First-principles data

formula; symmetry; system; functional; remark; result; measured
Mn5Au4Cu; Imma; -; DFT-PBE; -; net spin moment 0.4 μ_B/atom; -
In2SeS; P-6m2; -; GW (G0W0 from PBE); -; computed band-gap energy 1.1 eV; -
InAlO3; #146; +2.25% biaxial strain in the (0001) plane; HSE06@PBE; -; computed lowest direct bandgap 3.772 eV; -
ordered CrSe0.5Te0.5; #156; -; DFT-PBE; not the ground state; "D_calc 6.471 g/cm3; avg. NN distance rNN 2.679 Å; cell length a 3.896 Å; cell length c 6.062 Å; avg. NN distance at the Cr site (7 neighbors) 2.724 Å"; -
CaPbTe2; #123; +0.8% biaxial strain in the (001) plane; TPSS; -; "ΔE vs. the undeformed cell 1.142 meV atom⁻¹; half-trace of the in-plane stress tensor (compression negative) 0.808 GPa"; -
MgCoO2; P3m1; -; rigid-ion Morse (force field); "not the ground state; without LO-TO splitting"; highest optical phonon frequency at Γ 644 cm^-1; -
B2NP; #166; -; DFT (LDA); -; average volume per atom 7 Å3/atom; -
MoTe2; -; 2D form, +1.5% uniaxial strain in its plane, at right angles to a shortest lattice vector, other dimensions held; PET-OMAD-S (machine-learned potential); -; "ΔE vs. the undeformed cell 2.251 meV atom⁻¹; uniaxial stress (tension positive) 1.318 N/m"; -
InGa2AlO6; #146; -; MACE-MPA-0 (machine-learned potential); -; "elastic stiffness coefficient c44 74.01 GPa; Poisson's ratio from the Hill-averaged bulk and shear moduli 0.302; speed of sound (longitudinal, polycrystalline) 6.984 km s⁻¹; speed of sound (shear waves, polycrystal) 3.718 km s⁻¹; θD from elastic constants 567.5 K"; -
YB6; #221; -; optB88-vdW; -; "D(E) averaged from about 0.2 eV below to about 0.2 eV above EF 0.123 states/eV per atom; Young's modulus E in the Hill approximation 206.1 GPa; elastic stiffness coefficient c11 454.4 GPa; elastic stiffness coefficient c12 30.76 GPa"; Young's modulus = 383 GPa
ordered SnS0.5Se1.5; #10; +3.6% biaxial strain in the (001) plane, other dimensions held; PBE+D3(BJ); -; "mh* (harmonic average over directions) 0.529 m_e; ΔE vs. the undeformed cell 25.06 meV atom⁻¹; half-trace of the in-plane stress tensor (compression negative) 4.171 GPa"; -
Cr2Te3; R-3; +1% biaxial strain in the (11-20) plane; DFT-PBEsol; -; "cell length a 6.807 Å; cell length c 18.10 Å; D_calc 6.737 g/cm3; avg. NN distance rNN 2.687 Å; min. Cr–1NN distance 2.680 Å; maximum first-shell Cr–neighbour separation r_max 3.095 Å"; unstrained Cr2Te3 (P-31c): density = 7 g/cm³